DFT results

formula	space group	functional	cohesive-energy deficit in the random-phase approximation (RPA) [eV per atom]
B3O3N	Cm	derived from diffusion Monte Carlo on cohesion (with LDA's fixed nodes) and from the RPA on formation and cohesion (on r2SCAN's orbitals)	0.40
NiAs-type MgS	P63/mmc	derived from diffusion Monte Carlo on cohesion (with LDA's fixed nodes) and from the RPA on formation and cohesion (on r2SCAN's orbitals)	0.12
monoclinic AsS₂	P2₁	derived from diffusion Monte Carlo on cohesion (with LDA's fixed nodes) and from the RPA on formation and cohesion (on r2SCAN's orbitals)	0.06
tetragonal Be₃As₂	I4̄2d	derived from diffusion Monte Carlo on cohesion (with LDA's fixed nodes) and from the RPA on formation and cohesion (on r2SCAN's orbitals)	0.06
rock-salt CaSe	Fm-3m	derived from diffusion Monte Carlo on cohesion (with LDA's fixed nodes) and from the RPA on formation and cohesion (on r2SCAN's orbitals)	0.29
orthorhombic Sr₃C₃I₂	Cmcm	derived from diffusion Monte Carlo on cohesion (with LDA's fixed nodes) and from the RPA on formation and cohesion (on r2SCAN's orbitals)	0.30
monoclinic B₄C	Cm	derived from diffusion Monte Carlo on cohesion (with LDA's fixed nodes) and from the RPA on formation and cohesion (on r2SCAN's orbitals)	0.47
monoclinic Si₂B₁₁P	Cm	derived from diffusion Monte Carlo on cohesion (with LDA's fixed nodes) and from the RPA on formation and cohesion (on r2SCAN's orbitals)	0.36
cubic SiF₄	I4̄3m	derived from diffusion Monte Carlo on cohesion (with LDA's fixed nodes) and from the RPA on formation and cohesion (on r2SCAN's orbitals)	0.32
orthorhombic B₂As	Fddd	derived from diffusion Monte Carlo on cohesion (with LDA's fixed nodes) and from the RPA on formation and cohesion (on r2SCAN's orbitals)	0.32
MgIBr	P3m1	derived from diffusion Monte Carlo on cohesion (with LDA's fixed nodes) and from the RPA on formation and cohesion (on r2SCAN's orbitals)	0.17